With TASK, we obtain for ZnThN2 (space group No. 59) a mh* (harmonic average over directions) of 1.301 m0. With HISS, we obtain for Cu2ZnSiSTe3 (space group No. 8) a Debye temperature ΘD from the average sound velocity of 272.2 K. With PET-OMat-S (machine-learned potential), we obtain for YSc2In3N6 (space group No. 156) a softest optical mode frequency at q = 0 (negative if unstable) of 62.80 1/cm, an average lattice thermal conductivity at 300 K of 5.272 W/mK, a κ_lat ⊥ c at 300 K of 5.522 W/mK, a lattice thermal conductivity κL along c at 300 K of 4.773 W/mK and a mean phonon thermal conductivity κph at 300 K, excluding phonon-isotope scattering of 5.274 W/mK. With PET-OMAD-S (machine-learned potential), we obtain for WMo (space group Cmmm) a formation energy from the elements of 0.00 eV/atom. In the lab, unstrained HgSe (F-43m) shows a band gap of 0.0 eV (zero-gap material). With r2SCAN+D3(BJ), we obtain for cinnabar-type HgSe (under biaxial strain of +1.5% in the (11-20) plane) a calculated minimum direct band gap of 1.205 eV. With DFT (PBEsol), we obtain for K2PbSTe (space group No. 11) a compression modulus of 14 GPa. With r2SCAN+D3(BJ), we obtain for HfZr2S2Se4 (space group P3m1) (-0.75% biaxial strain in the (0001) plane) a softest optical mode frequency at q = 0 (negative if unstable) of 20.13 1/cm. Calculations on Ta2GaC (space group No. 160) with WC yield a mean density of states in a window of roughly ±0.2 eV centred on EF of 0.348 states/eV per atom and an average Fermi velocity of 5.488 10⁵ m/s. With rigid-ion Morse (force field), we obtain for Sc2GeO5 (space group No. 36) (remark: without LO-TO splitting) a maximum zone-center phonon frequency (no LO-TO splitting) of 1002 1/cm. Calculations on AgF3 (space group No. 167) (at the lattice parameters of CuF3) with DFT (PBEsol) yield a frequency of the highest optical mode at Γ in the computed cell of 555.7 1/cm. With revTPSS, we obtain for MnRh2Sn (space group I4/mmm) (remark: doubtful: it includes the strain energy of another functional's geometry) a formation energy from the elements of -0.53 eV/atom. Calculations on Hf2SnPtS8 (space group No. 156) with r2SCAN meta-GGA (remark: doubtful: it includes the strain energy of another functional's geometry) yield a formation energy from the elements of -1.15 eV/atom.